First-principles data

Cl/NiSi₂(111) (adatom, Si-terminated surface, preadsorbed PF₃ at 1.7 nm⁻²), simulation cell of 1.15 nm² in the surface plane by rev-vdW-DF2 (remark: an adsorbed state may be short-lived) => shortest Cl–Si bond length between adsorbate and surface 2.11 Å